crystal & case & theory & remark & result \\
\hline
O interstitial in an amorphous In-Zn mixed oxide (In:Zn = 1:5 by moles of metal) & averaged across sites & HISS + transition-state theory with r2SCAN prefactors & a learned potential made the glass; not checked against measurements; it may sooner change its charge at most sites; a lower hop is often missed & log10 Γ for the lowest-barrier hop of the O–O bond onto a different pair of O, Γ in s⁻¹, q = 0, 100 °C -9.7; log10 Γ for the lowest-barrier hop of the O–O bond onto a different pair of O, Γ in s⁻¹, q = 0, 250 °C -3.2; log10 Γ for the lowest-barrier hop of the O–O bond onto a different pair of O, Γ in s⁻¹, q = 0, 400 °C 0.5 \\
a-In$_2$O$_3$ with interstitial H & averaged across sites & HSE06 (relaxed in HSE06) + transition-state theory with r2SCAN prefactors & a learned potential made the glass; not checked against measurements; in r2SCAN it would probably ionise first at some sites; a larger cell would probably lower r2SCAN's barrier at some sites & log10 hopping rate [s⁻¹], easiest (lowest-E$_a$) H hop among metals, charge -1, 100 °C 3.6; log10 hopping rate [s⁻¹], easiest (lowest-E$_a$) H hop among metals, charge -1, 250 °C 6.3; log10 hopping rate [s⁻¹], easiest (lowest-E$_a$) H hop among metals, charge -1, 400 °C 7.8 \\
O interstitial in 4:2:3 (In:Ga:Zn) amorphous In-Ga-Zn oxide & averaged across sites & r2SCAN + transition-state theory & a learned potential made the glass; not checked against measurements; it may sooner change its charge at some sites; a lower hop is often missed & log₁₀(k/s⁻¹) for the lowest-barrier hop of the excess oxide ion, q = -2, 100 °C 4.5; log₁₀(k/s⁻¹) for the lowest-barrier hop of the excess oxide ion, q = -2, 250 °C 6.9; log₁₀(k/s⁻¹) for the lowest-barrier hop of the excess oxide ion, q = -2, 400 °C 8.2 \\
O vacancy in amorphous In–Ga–Mg–O with a cation ratio In:Ga:Mg of 1:1:1 & averaged across sites & HSE06 (relaxed in HSE06) + transition-state theory with r2SCAN prefactors & a learned potential made the glass; not checked against measurements & log10(k/s⁻¹) for the lowest-barrier vacancy jump at 100 °C, q = +2 4.6; log10(k/s⁻¹) for the lowest-barrier vacancy jump at 250 °C, q = +2 7.0; log10(k/s⁻¹) for the lowest-barrier vacancy jump at 400 °C, q = +2 8.3 \\
interstitial H in amorphous In-Si oxide (In:Si = 5:1) & mean over sites & HSE06 (relaxed in HSE06) + transition-state theory with r2SCAN prefactors & a learned potential made the glass; not checked against measurements; only 6 of 18 sites gave a value; in r2SCAN it would probably ionise first at some sites; a larger cell would probably lower r2SCAN's barrier at some sites & log10 of the hop rate (s⁻¹) for the lowest-barrier jump of metal-bound H to form a hydroxyl, charge state -1, 100 °C 1.7; log10 of the hop rate (s⁻¹) for the lowest-barrier jump of metal-bound H to form a hydroxyl, charge state -1, 250 °C 5.1; log10 of the hop rate (s⁻¹) for the lowest-barrier jump of metal-bound H to form a hydroxyl, charge state -1, 400 °C 6.9 \\
an O vacancy holding one H in amorphous In-Ga-Zn oxide (In:Ga:Zn = 3:2:1) & mean over sites & DD-PBE0 + transition-state theory with r2SCAN prefactors & a learned potential made the glass; not checked against measurements; in r2SCAN it would probably ionise first at some sites; leaves out hops that are too fast for the theory, which lowers the mean & log10 hopping rate [s⁻¹], easiest (lowest-E$_a$) H hop among metals, charge +1, 400 °C 1.3 \\
interstitial H in amorphous In-Al oxide (In:Al = 2:1) & mean over sites & HSE06 (relaxed in HSE06) + transition-state theory with r2SCAN prefactors & a learned potential made the glass; not checked against measurements; in r2SCAN it would probably ionise first at some sites & log10 hopping rate [s⁻¹], easiest (lowest-E$_a$) H hop among metals, charge -1, 100 °C 2.1; log10 hopping rate [s⁻¹], easiest (lowest-E$_a$) H hop among metals, charge -1, 250 °C 5.2; log10 hopping rate [s⁻¹], easiest (lowest-E$_a$) H hop among metals, charge -1, 400 °C 7.0 \\
one Cl atom replacing one O atom in amorphous In-Ga-Zn oxide (In:Ga:Zn atomic ratio 2:1:2) & averaged across sites & HSE06 (relaxed in HSE06) + transition-state theory with r2SCAN prefactors & a learned potential made the glass; not checked against measurements; a lower hop is often missed; one hop doesn't show how mobile it is & log₁₀(k/s⁻¹) for the lowest-barrier Cl hop to another site, q = +1, 100 °C -6.1; log₁₀(k/s⁻¹) for the lowest-barrier Cl hop to another site, q = +1, 250 °C -0.8; log₁₀(k/s⁻¹) for the lowest-barrier Cl hop to another site, q = +1, 400 °C 2.1 \\